First-principles data

| crystal | space group | case | method | remark | result |
|---|---|---|---|---|---|
| wurtz-stannite MgCu₂SiS₄ | - | W_Mg center, 1 in 4 | DFT-HSE06 | - | lattice constant a 7.490 Å; lattice constant b 6.525 Å; lattice constant c 6.158 Å; mean distance from the doped site to its 4 nearest neighbours 2.379 Å; change in volume per atom -0.867 % |
| Ni₃Ga₇ | Im3̄m, no. 229 | Fe_Ni center, 1 in 12 | DFT-PBEsol | - | density of states within about 0.4 eV of the Fermi level 0.349 states/eV per atom |
| SnGeSe4 | P-42c | (101) surface, 15.1 Å film | DFT-r2SCAN | - | surface energy 0.3 J/m² |
| strontium orthogermanate | I4/mmm, no. 139 | - | N12 | doubtful | hole mass (harmonic mean over directions) 1.396 m_e |
| Ba2CaPbTi4O12 | Fmm2 | - | LDA+U | - | hole mass (harmonic mean over directions) 1.327 m_e |
| CaLa2ThN4 | I4/mmm | (100) surface, 5.1 Å film | HSEsol | - | calculated smallest direct gap 1.799 eV |
| CdSb2 | P-3m1 | (0001) surface, 16.4 Å film | DFT-HSE06 | - | density of states within about 0.2 eV of the Fermi level 0.465 states/eV per atom |
| Cs₂MnCl₄Br₂ | I4/mmm, no. 139 | - | WC | - | net magnetic moment 0.3 μB per atom |
| LaRhPdSbAs | P4/nmm, no. 129 | neutral Cᵢ center, 30-atom cell | DFT-r2SCAN | - | density of states within about 0.4 eV of the Fermi level 0.422 states/eV per atom |
| niobium monosulfide | P3m1, no. 156 | Re_Nb center, 1 in 18 | DFT-r2SCAN | - | lattice constant a 3.293 Å; lattice constant c 3.321 Å; mean distance from the doped site to its 6 nearest neighbours 2.548 Å; change in volume per atom -0.168 % |
| Ca₂Ir₂InSn₃ | Cm, no. 8 | (010)-oriented surface, 10.8 Å film | HSE12s | doubtful: it includes the strain energy of another functional's geometry | surface energy 1.2 J/m² |
| Y4ScAlO9 | P21/c | - | DFT-PBEsol | - | static dielectric constant 16 |
| CaPtAl₄ | Cmcm, no. 63 | (110)-oriented surface, 12.1 Å film | DFT-PBEsol | doubtful: the cells may differ in a second way, such as a distortion that only some of them made, so their differences needn't come from the stated change | work function 3.7 eV |
| TaRhNiZn | I4̄m2, no. 119 | (100)-oriented surface, 5.8 Å film | DFT-HSE06 | - | calculated band gap 0.0 eV |
| Hf₂TiO₆ | P4₂/mnm, no. 136 | - | r²SCAN+D3(BJ) | - | hole mass (harmonic mean over directions) 2.126 m_e |
| Al₂BAs₃ | I4̄m2, no. 119 | - | DFT-r2SCAN | - | lattice constant a 3.773 Å; lattice constant c 16.61 Å |
| Sr2PtAl | R3m | (11-20) surface, 10.8 Å film | DFT-r2SCAN | - | mean distance to the nearest neighbour 2.788 Å; distance between the film's outermost nuclei 8.805 Å; shortest distance between two atoms 2.400 Å |
| Ba9Ge4O | C2/m | neutral Ba vacancy (14-fold site), 28-atom cell | DFT-PBEsol | doubtful: it relaxed to a cell whose proportions differ from the given one's by over 8% | density of states within about 0.4 eV of the Fermi level 0.687 states/eV per atom |
| BaCu₄P₂ | C2/m, no. 12 | (110)-oriented surface, 7.6 Å film | HSEsol+SOC | - | density of states within about 0.2 eV of the Fermi level 0.217 states/eV per atom |
| HfTaS₂Te₂ | P3m1, no. 156 | neutral V_Hf center, 24-atom cell, from the pure elements | HSE06+D3(BJ) | doubtful: it includes the strain energy of another functional's geometry | formation energy 5.1 eV |
| TiNi₂Si₃ | I4/mmm, no. 139 | (101)-oriented surface, 3.7 Å film | DFT-r2SCAN | - | density of states within about 0.2 eV of the Fermi level 0.505 states/eV per atom |
| SrMoGeO₅ | C2/c, no. 15 | - | DFT (LDA) | doubtful: the moment doesn't fit the electron count, so bands are partly filled on this k-mesh | largest spin moment on one atom 1.217 μB |
| TiPdZnAl | F4̄3m, no. 216 | - | DFT-PBEsol | - | formation energy -0.5 eV per atom |
| TiW6 | R-3m | - | DFT-r2SCAN | - | lattice constant a 4.468 Å; lattice constant c 19.23 Å |